Computed values

Formula  Symmetry  Case  Method  Density of states within about 0.2 eV of the Fermi level [states/eV per atom]  Drude plasma energy (mean over directions) [eV]  Drude plasma energy (in the basal plane) [eV]  Drude plasma energy (along c) [eV]  Resistivity times mean free path, ρλ (mean over directions) [10⁻¹⁶ Ω m²]  Resistivity times mean free path, ρλ (in the basal plane) [10⁻¹⁶ Ω m²]
CuNiIn3  No. 156  same cell size and shape as PdNiIn3  DFT-r2SCAN  0.249  5.590  5.986  4.700  16.44  14.65